First-principles data

HISS gives a Ga-on-P substitution in zinc-blende indium phosphide [F-43m, cubic] (net spin moment: 2 μB for charge +2, 3 μB for charge +1) (remark: one charge is never the lowest (negative U); the same atoms are lower as another defect; the spin is unsure; from an extrapolated curve; such values missed their lab check) a reorganization energy in charge state +2, from the optimized geometry of charge state +1 of 0.39 eV and a SHR in charge state +2, from the geometry of charge state +1 of 40.
DD-r2SCAN predicts that a Mg-on-Hf substitution in m-hafnium oxide (net spin moment: 1 μB for charge -1, 0 μB for charge -2) (remark: one charge is never the lowest (negative U); from an extrapolated curve; such values missed their lab check) has a reorganization energy in charge state -1, from the optimized geometry of charge state -2 of 1.31 eV and a SHR in charge state -1, from the geometry of charge state -2 of 38.
DD-r2SCAN gives a vacancy of O next to interstitial H in β-Ga2O3 [C2/m] (on the O site with 3 Ga neighbours at a mean 1.91 Å, net spin 0 μB at charge +3 and 1 μB at charge +2, in a metastable form at charge +3) (remark: it has rearranged away from the named sites; one charge is never the lowest (negative U); the pair isn't bound at some charges; from an extrapolated curve; such values missed their lab check) a reorganization energy in charge state +2, from the optimized geometry of charge state +3 of 1.95 eV.
HISS gives S on N's site in β-Si3N4 [P63/m] (on the N site with 3 Si neighbours at a mean 1.74 Å, net spin 1 μB at charge -2 and 0 μB at charge -3, in a metastable form at charge -3) (remark: it has rearranged away from the named sites; one charge is never the lowest (negative U); such values missed their lab check) a reorganization energy in charge state -2, from the optimized geometry of charge state -3 of 1.16 eV, a SHR in charge state -2, from the geometry of charge state -3 of 30, a ħΩ (charge -2, -2/-3 configuration coordinate) of 33 meV, a reorganization energy in charge state -3, from the optimized geometry of charge state -2 of 1.11 eV, a SHR in charge state -3, from the geometry of charge state -2 of 23 and a ħΩ (charge -3, -2/-3 configuration coordinate) of 42 meV.
HSE06 predicts that a substitutional Be atom in silicon-I (net spin moment: 0 μB for charge 0, 1 μB for charge -1) (remark: the spin is unsure; depends on the cell's size; such values missed their lab check) has a reorganization energy in charge state 0, from the optimized geometry of charge state -1 of 0.02 eV, a SHR in charge state 0, from the geometry of charge state -1 of 1.4, a ħΩ (charge 0, 0/-1 configuration coordinate) of 14 meV, a reorganization energy in charge state -1, from the optimized geometry of charge state 0 of 0.02 eV, a SHR in charge state -1, from the geometry of charge state 0 of 1.1 and a ħΩ (charge -1, 0/-1 configuration coordinate) of 21 meV.
HISS gives a Hf-on-Si substitution next to an O monovacancy in α-quartz silica (total spin moment of 0 μB in the +2 charge state and 1 μB in the +1 charge state, with a metastable structure in the +1 charge state) (remark: it has rearranged away from the named sites; one charge is never the lowest (negative U); an unsure charge correction; such values missed their lab check) a reorganization energy in charge state +2, from the optimized geometry of charge state +1 of 1.44 eV and a reorganization energy in charge state +1, from the optimized geometry of charge state +2 of 2.35 eV.
DD-r2SCAN predicts that C on N's site in wurtzite AlN [P63mc] (net spin 1 μB at charge 0 and 0 μB at charge -1) (remark: this level is far from its measurements; such values missed their lab check) has a reorganization energy in charge state 0, from the optimized geometry of charge state -1 of 0.81 eV, a SHR in charge state 0, from the geometry of charge state -1 of 12, a ħΩ (charge 0, 0/-1 configuration coordinate) of 62 meV, a reorganization energy in charge state -1, from the optimized geometry of charge state 0 of 0.87 eV, a SHR in charge state -1, from the geometry of charge state 0 of 12 and a ħΩ (charge -1, 0/-1 configuration coordinate) of 67 meV.
DD-r2SCAN gives a Sc-on-Ga substitution next to a N monovacancy in wurtzite gallium nitride [P6_3mc, hexagonal] (net spin moment: 1 μB for charge +2, 0 μB for charge +1) (remark: such values missed their lab check) a reorganization energy in charge state +2, from the optimized geometry of charge state +1 of 0.80 eV, a SHR in charge state +2, from the geometry of charge state +1 of 33, a ħΩ (charge +2, +2/+1 configuration coordinate) of 21 meV, a reorganization energy in charge state +1, from the optimized geometry of charge state +2 of 0.91 eV, a SHR in charge state +1, from the geometry of charge state +2 of 34 and a ħΩ (charge +1, +2/+1 configuration coordinate) of 24 meV.
HISS gives B on Si's site next to a vacancy of Ge in zinc-blende SiGe [F-43m] (an ordered alloy, net spin 1 μB at charge 0 and 0 μB at charge -1) (remark: the same atoms are lower as another defect; the spin is unsure; such values missed their lab check) a reorganization energy in charge state 0, from the optimized geometry of charge state -1 of 0.41 eV, a SHR in charge state 0, from the geometry of charge state -1 of 27, a ħΩ (charge 0, 0/-1 configuration coordinate) of 15 meV, a reorganization energy in charge state -1, from the optimized geometry of charge state 0 of 0.31 eV, a SHR in charge state -1, from the geometry of charge state 0 of 22 and a ħΩ (charge -1, 0/-1 configuration coordinate) of 14 meV.
HSE06 gives an O-on-N substitution in zinc-blende boron nitride (net spin moment: 1 μB for charge 0, 0 μB for charge -1) (remark: one charge is never the lowest (negative U); such values missed their lab check) a reorganization energy in charge state 0, from the optimized geometry of charge state -1 of 2.07 eV, a SHR in charge state 0, from the geometry of charge state -1 of 21, a ħΩ (charge 0, 0/-1 configuration coordinate) of 97 meV, a reorganization energy in charge state -1, from the optimized geometry of charge state 0 of 0.91 eV, a SHR in charge state -1, from the geometry of charge state 0 of 8.5 and a ħΩ (charge -1, 0/-1 configuration coordinate) of 100 meV.
HISS predicts that a Rh-on-Ga substitution in IGZO [P2/m, monoclinic] (ordered cation arrangement, net magnetization 0 μB (q = +2), 1 μB (q = +1)) (remark: such values missed their lab check) has a reorganization energy in charge state +2, from the optimized geometry of charge state +1 of 1.18 eV, a SHR in charge state +2, from the geometry of charge state +1 of 31, a ħΩ (charge +2, +2/+1 configuration coordinate) of 34 meV, a reorganization energy in charge state +1, from the optimized geometry of charge state +2 of 1.37 eV, a SHR in charge state +1, from the geometry of charge state +2 of 34 and a ħΩ (charge +1, +2/+1 configuration coordinate) of 37 meV.
HSE06 predicts that an O monovacancy in zircon-type hafnium silicate (net spin moment: 1 μB for charge +1, 0 μB for charge 0) (remark: one charge is never the lowest (negative U); such values missed their lab check) has a reorganization energy in charge state +1, from the optimized geometry of charge state 0 of 1.45 eV, a SHR in charge state +1, from the geometry of charge state 0 of 42, a ħΩ (charge +1, +1/0 configuration coordinate) of 29 meV, a reorganization energy in charge state 0, from the optimized geometry of charge state +1 of 1.47 eV, a SHR in charge state 0, from the geometry of charge state +1 of 40 and a ħΩ (charge 0, +1/0 configuration coordinate) of 31 meV.
DD-r2SCAN predicts that a Li-on-In substitution in cubic indium oxide (6-fold O-coordinated In site, mean distance 2.19 Å, total magnetic moment 1 μB for q = +1 and 0 μB for q = 0) (remark: the same atoms are lower as another defect; such values missed their lab check) has a reorganization energy in charge state +1, from the optimized geometry of charge state 0 of 0.81 eV, a SHR in charge state +1, from the geometry of charge state 0 of 24, a ħΩ (charge +1, +1/0 configuration coordinate) of 29 meV, a reorganization energy in charge state 0, from the optimized geometry of charge state +1 of 1.23 eV, a SHR in charge state 0, from the geometry of charge state +1 of 38 and a ħΩ (charge 0, +1/0 configuration coordinate) of 29 meV.
r2SCAN gives a P-on-Al substitution in sapphire (alumina) (net spin moment: 0 μB for charge -2, 1 μB for charge -3) (remark: one charge is never the lowest (negative U); from an extrapolated curve; such values missed their lab check) a reorganization energy in charge state -3, from the optimized geometry of charge state -2 of 2.31 eV and a SHR in charge state -3, from the geometry of charge state -2 of 47.
HISS predicts that Cu on C's site in C [Fd-3m] (net spin 3 μB at charge 0 and 2 μB at charge -1) (remark: such values missed their lab check) has a reorganization energy in charge state 0, from the optimized geometry of charge state -1 of 0.20 eV, a SHR in charge state 0, from the geometry of charge state -1 of 4.1, a ħΩ (charge 0, 0/-1 configuration coordinate) of 48 meV, a reorganization energy in charge state -1, from the optimized geometry of charge state 0 of 0.17 eV, a SHR in charge state -1, from the geometry of charge state 0 of 3.7 and a ħΩ (charge -1, 0/-1 configuration coordinate) of 46 meV.
HISS gives Ti on Si's site next to a vacancy of C in 4H-SiC [P63mc] (on the hexagonal site of C and the quasi-cubic site of Si, net spin 0 μB at charge 0 and 1 μB at charge -1) (remark: the spin is unsure; a lower electronic state was found; such values missed their lab check) a reorganization energy in charge state 0, from the optimized geometry of charge state -1 of 0.52 eV, a SHR in charge state 0, from the geometry of charge state -1 of 10, a ħΩ (charge 0, 0/-1 configuration coordinate) of 45 meV, a reorganization energy in charge state -1, from the optimized geometry of charge state 0 of 0.52 eV, a SHR in charge state -1, from the geometry of charge state 0 of 9.9 and a ħΩ (charge -1, 0/-1 configuration coordinate) of 47 meV.
HISS predicts that a W-on-Zr substitution in monoclinic zirconia (net spin moment: 2 μB for charge 0, 3 μB for charge -1) (remark: from an extrapolated curve; such values missed their lab check) has a reorganization energy in charge state -1, from the optimized geometry of charge state 0 of 1.47 eV and a SHR in charge state -1, from the geometry of charge state 0 of 47.
DD-r2SCAN gives an O monovacancy in A-type lanthanum oxide (O site, CN = 4 (La), d_avg = 2.39 Å, M = 1 μB (q = -1), 2 μB (q = -2), metastable at q = -1) (remark: one charge is never the lowest (negative U); the spin is unsure; such values missed their lab check) a reorganization energy in charge state -1, from the optimized geometry of charge state -2 of 0.81 eV, a SHR in charge state -1, from the geometry of charge state -2 of 25, a ħΩ (charge -1, -1/-2 configuration coordinate) of 24 meV, a reorganization energy in charge state -2, from the optimized geometry of charge state -1 of 0.78 eV, a SHR in charge state -2, from the geometry of charge state -1 of 25 and a ħΩ (charge -2, -1/-2 configuration coordinate) of 23 meV.
HSE06 gives W on Hf's site in HfZrO4 [Pc] (net spin 2 μB at charge 0 and 3 μB at charge -1) (remark: from an extrapolated curve; such values missed their lab check) a reorganization energy in charge state -1, from the optimized geometry of charge state 0 of 1.27 eV and a SHR in charge state -1, from the geometry of charge state 0 of 49.